Simulation summary

Q: What does LDA give for trigonal CNb4P3 (space group #156)?
A: The D(E) averaged from about 0.4 eV below to about 0.4 eV above E_F is 0.451 states/eV per atom.

Task: estimate the r2SCAN result for a neutral Ta vacancy in TiTaSi4 (space group F222) (36-atom cell).
Answer: D(E) averaged from about 0.4 eV below to about 0.4 eV above E_F 0.311 states/eV per atom

Q: What does PBEsol give for monoclinic MoN2Ti (space group #12)?
A: The D(E) averaged from about 0.4 eV below to about 0.4 eV above E_F is 0.361 states/eV per atom.

Task: estimate the PBEsol result for monoclinic AsMg6P2Sb (space group #12).
Answer: D(E) averaged from about 0.4 eV below to about 0.4 eV above E_F 0.129 states/eV per atom

Task: estimate the PBEsol result for a free-standing 2D crystal of nickel thiogallate (NiGa2S4).
Answer: D(E) averaged from about 0.4 eV below to about 0.4 eV above E_F 0.354 states/eV per atom, spin polarisation of the electronic states near the Fermi level -24.50 % and maximum local spin moment 0.946 Bohr magnetons

Task: estimate the PBEsol result for the neutral point defect v_Bi in rhombohedral BiNa6Tl (space group #166) (32 atoms/cell).
Answer: D(E) averaged from about 0.4 eV below to about 0.4 eV above E_F 0.404 states/eV per atom

Q: What does LDA give for hexagonal S4TaW (space group #187)?
A: The D(E) averaged from about 0.4 eV below to about 0.4 eV above E_F is 0.335 states/eV per atom.

Task: estimate the rSCAN result for VMnAlC (space group P-6m2).
Answer: D(E) averaged from about 0.4 eV below to about 0.4 eV above E_F 0.468 states/eV per atom, spin polarisation of the electronic states near the Fermi level -10.23 % and maximum local spin moment 2.520 Bohr magnetons

Q: What does PBEsol give for Si5CGe4 (space group I-4m2)?
A: The D(E) averaged from about 0.4 eV below to about 0.4 eV above E_F is 0.115 states/eV per atom.

Task: estimate the PBEsol result for the point defect Ta_Hf in L12 HfRh3 (on 1 of 8 sublattice sites).
Answer: D(E) averaged from about 0.4 eV below to about 0.4 eV above E_F 0.874 states/eV per atom

Q: What does PBEsol give for Ti4CoAl7 (space group Pmmm) (remark: not the ground state)?
A: The D(E) averaged from about 0.4 eV below to about 0.4 eV above E_F is 0.676 states/eV per atom, the spin polarisation of the electronic states near the Fermi level is -8.44 % and the maximum local spin moment is 0.929 Bohr magnetons.

Q: What does SCAN give for InAlPSb (space group R3m)?
A: The D(E) averaged from about 0.4 eV below to about 0.4 eV above E_F is 0.071 states/eV per atom.

Task: estimate the PBE result for the neutral point defect v_Pt in trigonal Al3CuPt (space group #156) (+2% biaxial strain in the (0001) plane, 45-atom supercell) (remark: doubtful).
Answer: D(E) averaged from about 0.4 eV below to about 0.4 eV above E_F 0.226 states/eV per atom

Task: estimate the PBEsol result for WGeSi (space group I4mm).
Answer: D(E) averaged from about 0.4 eV below to about 0.4 eV above E_F 0.196 states/eV per atom, Voigt–Reuss–Hill shear modulus 167.4 GPa, Hill-averaged Young's modulus 397.8 GPa, elastic constant C11 385.5 GPa, elastic constant C12 137.1 GPa and elastic constant C13 103.0 GPa

Task: estimate the r2SCAN result for Ga4PN3 (space group P3m1).
Answer: D(E) averaged from about 0.4 eV below to about 0.4 eV above E_F 0.049 states/eV per atom

Task: estimate the PBEsol result for rhombohedral silver aluminium telluride (AgAlTe2) (space group #166).
Answer: D(E) averaged from about 0.4 eV below to about 0.4 eV above E_F 0.322 states/eV per atom